Calculated properties

| Formula | Symmetry | System | Theory | Remark | Result |
|---|---|---|---|---|---|
| Ti3CN2 | P21/m | - | r²SCAN+D3(BJ)-ATM+SOC | - | density of states within about 0.4 eV of the Fermi level 0.347 states/eV per atom |
| La6IrRhO14 | C2/m | - | PBEsol | doubtful | magnetic moment 0.05 μB/atom |
| Ba3In4Ge2 | C2/m | (010) surface, 9.5 Å film | PBEsol | - | surface energy 0.71 J/m2 |
| TaNbVW | F-43m | (110) surface, 4.5 Å film | r²SCAN+SOC | - | surface energy 2.73 J/m2 |
| Rh3Cu4 | I4/mmm | (1 1 0) slab, 3.8 Å thick film | LDA | doubtful: it includes the strain energy of another functional's geometry | surface energy 2.74 J/m2 |
| SbP | P-1 | neutral Sb_P, in the phosphorus-rich limit, using a cell of 36 atoms | PET-OMat-S (machine-learned potential) | doubtful: it includes the strain energy of another functional's geometry | formation energy 0.58 eV |
| Mg2CdZnO4 | P3m1 | (11-20) slab, 6.7 Å thick film | HSE06 | - | computed band gap 3.03 eV |
| Y3IrAu2In3 | P-62m | - | PBEsol | - | volume 21.7 Å³/atom |
| SnSb2Te4 | R-3m | Ti_Sb, 1 in every 8 substituted | rVV10 | - | computed widest gap near the Fermi level 0.249 eV; computed gap between filled and empty levels 0.000 eV |
| hexagonal ZrO | - | Ag_Zr (6-fold site), 1 in every 18 substituted | r²SCAN | - | lattice constant a 5.319 Å; lattice constant c 3.180 Å; mean distance from the doped site to its 6 nearest neighbours 2.399 Å; change in volume per atom 0.908 % |
| CsAc2F7 | Cmmm | - | PET-MAD-S 1.6 (machine-learned potential) | - | lowest optical phonon at the zone centre (negative if imaginary) -48.01 cm⁻¹ |
| V8W | I4/mmm | (1 0 1) slab, 8.5 Å thick film | HSE06 | - | work function 3.83 eV |